With DFT (LDA), we obtain for the (1 0 0) surface plane of Mg5 Sb1 in Cmmm (film thickness 4.4 Å) (remark: doubtful: it includes the strain energy of another functional's geometry) an E_surf of 0.8 J m⁻².

With DFT-HSE06, we obtain for the (001) surface of Rh3Ni2CuAl6 in C2/m (6.2 Å film) (remark: doubtful: it includes the strain energy of another functional's geometry) an E_surf of 1.7 J m⁻².

With DFT-r2SCAN, we obtain for the (1 0 0) surface plane of Br2 Li4 O1 in I4/mmm (film thickness 5.8 Å) an E_surf of 0.4 J m⁻².

Calculations on the (11-20) surface plane of Ba1 Cu1 Ir1 Rh1 in R3m (film thickness 8.7 Å) with DFT-PBEsol yield an E_surf of 1.5 J m⁻².

Calculations on the (010) surface of TiMoAl2 in Imm2 (6.3 Å film) with DFT-HSE06 (remark: doubtful: it includes the strain energy of another functional's geometry) yield an E_surf of 2.0 J m⁻².

Calculations on the (110) surface of RhNi4 in I4/m (11.9 Å film) with r2SCAN+rVV10 (remark: doubtful: it includes the strain energy of another functional's geometry) yield an E_surf of 2.9 J m⁻².

Calculations on the (1 1 0) surface plane of face-centered cubic nickel (film thickness 3.7 Å) with EAM (force field) yield an E_surf of 2.1 J m⁻². In the lab, Ni (Fm-3m) shows a mean surface energy of 1.82 J/m².

Calculations on the (110) surface of Sc5IrNi4 in P4/mmm (8.8 Å film) with DFT-r2SCAN yield an E_surf of 1.5 J m⁻².

With r2SCAN+rVV10, we obtain for the (100) surface of Fe3Pt4Ni2 in C2/m (3.9 Å film) (remark: doubtful: it includes the strain energy of another functional's geometry) an E_surf of 2.4 J m⁻².

Calculations on the (1 1 1) surface plane of In2 Mg6 N1 in Fm-3m (film thickness 10.2 Å) with DFT-r2SCAN yield an E_surf of 0.6 J m⁻².

Calculations on the (100) surface of HgZn4S4Se in Imm2 (7.8 Å film) with Stillinger-Weber (force field) yield an E_surf of 1.0 J m⁻².

With r2SCAN+SOC, we obtain for the (100) surface of Rb2ZnAsH in P21/m (13.4 Å film) an E_surf of 0.1 J m⁻².

With DFT-PBEsol, we obtain for the (0 1 0) surface plane of Nb3 Ru1 Ta2 in Cmmm (film thickness 6.8 Å) an E_surf of 2.6 J m⁻².

With DFT-r2SCAN, we obtain for the (1 1 0) surface plane of Al3 Fe1 Sc4 in P4/mmm (film thickness 4.5 Å) (remark: doubtful: it includes the strain energy of another functional's geometry) an E_surf of 1.4 J m⁻².

Calculations on the (11-20) surface plane of C1 Hf1 Nb1 Sn1 in P-3m1 (film thickness 6.5 Å) with SG4 (remark: doubtful: it includes the strain energy of another functional's geometry) yield an E_surf of 2.4 J m⁻².

Calculations on the (1 1 0) surface plane of Heusler ScPt2In (film thickness 9.2 Å) with BLYP (remark: doubtful: it includes the strain energy of another functional's geometry) yield an E_surf of 0.7 J m⁻².

Calculations on the (11-20) surface plane of Mg1 Pb1 S3 Sn1 in P3m1 (film thickness 5.9 Å) with SCAN+rVV10 (remark: doubtful: it includes the strain energy of another functional's geometry) yield an E_surf of 0.6 J m⁻².

With DFT-PBEsol, we obtain for the (1 0 0) surface plane of Cu3 Ni4 in I4/mmm (film thickness 6.2 Å) an E_surf of 2.4 J m⁻².

Calculations on the (110) surface of MoPt2 in Immm (11.3 Å film) with DFT-r2SCAN yield an E_surf of 2.2 J m⁻².

With mBEEF, we obtain for the (11-20) surface plane of As1 Ca1 Cu1 in P-6m2 (film thickness 10.2 Å) (remark: doubtful: it includes the strain energy of another functional's geometry) an E_surf of 1.0 J m⁻².

Calculations on the (0 0 1) surface plane of C5 Ta4 Zr1 in I4/mmm (film thickness 11.2 Å) with r2SCAN+SOC (remark: doubtful: it includes the strain energy of another functional's geometry) yield an E_surf of 1.8 J m⁻².

With PET-OMat-S (machine-learned potential), we obtain for the (0 1 0) surface plane of Pb5 S1 Te4 in C2/m (film thickness 6.7 Å) an E_surf of 0.4 J m⁻².

With DFT-PBEsol, we obtain for the (1 0 0) surface plane of Cu2 Sc2 Zn1 in P4/mbm (film thickness 3.5 Å) an E_surf of 1.5 J m⁻².

With HISS+SOC, we obtain for the (010) surface of Y2ScZr3N6 in C2/m (9.8 Å film) (remark: doubtful: it includes the strain energy of another functional's geometry) an E_surf of 2.7 J m⁻².